DFT results

When an ordered monolayer of the amine C4H11N (R-NH2 → RNH2*, R = butyl) on (111) face of bare gold (3.92 molecules/nm², 2 per cell) is calculated with rev-vdW-DF2 (remark: this kind of calculation missed its lab check; without the herringbone reconstruction; not every molecule is bonded to the surface), the monolayer thickness d between the uppermost atoms of the uncoated substrate and of the molecules, neglecting H is 5.4 angstrom.

When a recoiling Mo atom in MoS2 (2H polytype (6 S neighbours), 150-atom box at 0 K on the r2SCAN+rVV10 lattice, knock-on velocity parallel to [-0.32 1 -0.68 -0.47], 16° from head-on at a bonded neighbour, clearing the S atom 2.3 Å ahead by 0.7 Å, single 22.6 eV knock-on run) is calculated with r2SCAN molecular dynamics, the recoil atom kinetic energy after 6.38 fs is 20.04 eV, the recoil atom kinetic energy after 10 fs is 16.28 eV, the recoil atom kinetic energy after 14.11 fs is 11.06 eV, the recoil atom kinetic energy after 20.18 fs is 6.24 eV, the recoil atom kinetic energy after 30.93 fs is 4.65 eV and the recoil atom kinetic energy after 45.97 fs is 4.73 eV.